First-principles data

Mo3Ta5 (No. 12), zirconium at the tantalum position (Zr_Ta) (site 3 of 3), 1 out of 15 by DFT (PBEsol) => mean density of states in a window of roughly ±0.4 eV centred on E_F 0.843 states/eV per atom